Simulation summary

* intermetallic Pt4In, (100) thin film, slab thickness ca. 9 Å, Miller indices {310} in the underlying cubic lattice, Ni substitution at the outermost Pt positions: r2SCAN meta-GGA density of states N(E) averaged over approximately EF ± 0.2 eV 0.597 states/eV per atom, spin polarization near the Fermi level -20.49 %, largest on-site spin moment 1.173 μB
* intermetallic Sc4Pd5Ag(110) surface in #123, t_film = 7.0 Å: HSE06 hybrid DFT density of states N(E) averaged over approximately EF ± 0.2 eV 0.429 states/eV per atom
* MgHfZrZn in P4mm: r²SCAN+SOC density of states N(E) averaged over approximately EF ± 0.2 eV 0.752 states/eV per atom, ⟨vF⟩ 3.395 10⁵ m/s
* intermetallic IrAu2Zn5(100) surface in #139, t_film = 10.0 Å: r²SCAN+SOC density of states N(E) averaged over approximately EF ± 0.2 eV 0.255 states/eV per atom
* ScCoTiSi2 in C2/m, (010) surface, 3.9 Å film: DFT (PBEsol) density of states N(E) averaged over approximately EF ± 0.2 eV 1.174 states/eV per atom
* intermetallic VMo2(001) surface in #12, t_film = 4.4 Å: r2SCAN meta-GGA density of states N(E) averaged over approximately EF ± 0.2 eV 1.347 states/eV per atom
* TaHf2S4Se2 in #12, two-dimensional crystal, 3-layer: rVV10 density of states N(E) averaged over approximately EF ± 0.2 eV 0.361 states/eV per atom
* intermetallic Mg3Y3Pd2Au in #189: HSE06 hybrid DFT density of states N(E) averaged over approximately EF ± 0.2 eV 0.698 states/eV per atom
* ScPd7Ge2 in I4/mmm, (100) surface, 6.0 Å film: HSE06 hybrid DFT density of states N(E) averaged over approximately EF ± 0.2 eV 0.283 states/eV per atom
* Nb2Ta2CN3 in #164: optB88-vdW density of states N(E) averaged over approximately EF ± 0.2 eV 0.388 states/eV per atom
* CrRu5Si4 (chromium ruthenium silicide) in #123, (110) surface plane, t_film = 8.2 Å: r2SCAN meta-GGA (remark: not the ground state) density of states N(E) averaged over approximately EF ± 0.2 eV 0.497 states/eV per atom, spin polarization near the Fermi level 31.22 %, largest on-site spin moment 3.120 μB
* intermetallic Rh2In2Sn in #127: v2-sregTM density of states N(E) averaged over approximately EF ± 0.2 eV 0.457 states/eV per atom
* intermetallic BaSrIn(110) surface in #216, t_film = 5.8 Å: DFT (PBEsol) density of states N(E) averaged over approximately EF ± 0.2 eV 1.679 states/eV per atom
* intermetallic Pt4AuSn(001) surface in #11, t_film = 13.8 Å: r2SCAN meta-GGA density of states N(E) averaged over approximately EF ± 0.2 eV 0.693 states/eV per atom
* Pd3Se4 (palladium selenide) in #12, (001) surface plane, t_film = 11.1 Å: r2SCAN meta-GGA density of states N(E) averaged over approximately EF ± 0.2 eV 0.535 states/eV per atom
* intermetallic BaPtZn3 in #36: HISS density of states N(E) averaged over approximately EF ± 0.2 eV 0.445 states/eV per atom